DFT results

DFT-r2SCAN predicts that Co$_{4}$IrGa$_{5}$ in P4/mmm has an unscreened free-electron (Drude) plasma energy of 4.37 eV, a minimum Drude plasma frequency over polarization directions of 3.05 eV, a lowest-energy plasmon of 20.26 eV, a solar absorptance α$_{s}$ (opaque) of 47 %, a visible light transmission (VLT) through a 10 nm film of 29 % and a hyperbolic bandwidth of 0.00 eV. DFT-r2SCAN gives MgPd8P2 in C2/m an unscreened free-electron (Drude) plasma energy of 4.02 eV, a minimum Drude plasma frequency over polarization directions of 3.62 eV, a lowest-energy plasmon of 15.46 eV, a quasi-static Q$_{LSPR}$ (−ε$_{1}$/ε$_{2}$) at 633 nm of 0.24, a solar absorptance α$_{s}$ (opaque) of 39 % and a visible light transmission (VLT) through a 10 nm film of 28 %. DFT-r2SCAN predicts that YMgFe$_{4}$ in F$\bar{4}$3m has an unscreened free-electron (Drude) plasma energy of 3.58 eV, a lowest-energy plasmon of 9.32 eV, a quasi-static Q$_{LSPR}$ (−ε$_{1}$/ε$_{2}$) at 633 nm of 0.25, a solar absorptance α$_{s}$ (opaque) of 38 %, a visible light transmission (VLT) through a 10 nm film of 28 % and an average interband ε₂ between 800 and 2500 nm of 47. DFT-r2SCAN predicts that Cu$_{2}$AsSe$_{2}$S in Cmc2$_{1}$ has an unscreened free-electron (Drude) plasma energy of 2.35 eV, a minimum Drude plasma frequency over polarization directions of 1.74 eV, a lowest-energy plasmon of 8.21 eV, a solar absorptance α$_{s}$ (opaque) of 70 %, a visible light transmission (VLT) through a 10 nm film of 58 % and a hyperbolic bandwidth of 0.00 eV. DFT-r2SCAN predicts that MgPdPt in Pnma has an unscreened free-electron (Drude) plasma energy of 4.33 eV, a minimum Drude plasma frequency over polarization directions of 3.93 eV, a quasi-static Q$_{LSPR}$ (−ε$_{1}$/ε$_{2}$) at 633 nm of 0.32, a solar absorptance α$_{s}$ (opaque) of 38 %, a visible light transmission (VLT) through a 10 nm film of 25 % and a hyperbolic bandwidth of 0.00 eV. DFT-r2SCAN predicts that CaRu$_{2}$Sn$_{2}$B in P4/mmm has an unscreened free-electron (Drude) plasma energy of 3.30 eV, a minimum Drude plasma frequency over polarization directions of 3.10 eV, a lowest-energy plasmon of 12.81 eV, a solar absorptance α$_{s}$ (opaque) of 54 %, a visible light transmission (VLT) through a 10 nm film of 34 % and a hyperbolic bandwidth of 0.00 eV. r2SCAN+rVV10 gives Y$_{6}$MgSe$_{8}$ in Fm$\bar{3}$m an unscreened free-electron (Drude) plasma energy of 4.54 eV, a lowest-energy plasmon of 1.99 eV, a transparency bandwidth above the plasmon resonance of 0.00 eV, a quasi-static Q$_{LSPR}$ (−ε$_{1}$/ε$_{2}$) at 633 nm of 0.12, a solar absorptance α$_{s}$ (opaque) of 56 % and a visible light transmission (VLT) through a 10 nm film of 85 %. DFT-r2SCAN predicts that MoCoP in P$\bar{6}$2m has an unscreened free-electron (Drude) plasma energy of 2.12 eV, a lowest-energy plasmon of 23.94 eV, a solar absorptance α$_{s}$ (opaque) of 44 %, a visible light transmission (VLT) through a 10 nm film of 19 %, a hyperbolic bandwidth of 0.00 eV and an average interband ε₂ between 800 and 2500 nm of 41. DFT-r2SCAN predicts that Hf$_{5}$Sn$_{3}$Ge in P6$_{3}$/mcm has an unscreened free-electron (Drude) plasma energy of 3.12 eV, a minimum Drude plasma frequency over polarization directions of 2.49 eV, a lowest-energy plasmon of 17.49 eV, a solar absorptance α$_{s}$ (opaque) of 48 %, a visible light transmission (VLT) through a 10 nm film of 23 % and a hyperbolic bandwidth of 0.00 eV. DFT-r2SCAN gives Sr$_{2}$PtIn in Amm2 an unscreened free-electron (Drude) plasma energy of 3.71 eV, a minimum Drude plasma frequency over polarization directions of 2.28 eV, a lowest-energy plasmon of 6.47 eV, a quasi-static Q$_{LSPR}$ (−ε$_{1}$/ε$_{2}$) at 633 nm of 0.51, a solar absorptance α$_{s}$ (opaque) of 43 % and a visible light transmission (VLT) through a 10 nm film of 47 %. DFT-r2SCAN predicts that HfZrCS in P$\bar{3}$m1 has an unscreened free-electron (Drude) plasma energy of 3.27 eV, a minimum Drude plasma frequency over polarization directions of 2.43 eV, a lowest-energy plasmon of 21.00 eV, a quasi-static Q$_{LSPR}$ (−ε$_{1}$/ε$_{2}$) at 633 nm of 0.13, a solar absorptance α$_{s}$ (opaque) of 46 % and a visible light transmission (VLT) through a 10 nm film of 40 %. r2SCAN+rVV10 gives Ac2Ga2S in R-3m an unscreened free-electron (Drude) plasma energy of 2.86 eV, a minimum Drude plasma frequency over polarization directions of 2.65 eV, a lowest-energy plasmon of 12.49 eV, a solar absorptance α$_{s}$ (opaque) of 55 %, a visible light transmission (VLT) through a 10 nm film of 29 % and a hyperbolic bandwidth of 0.00 eV.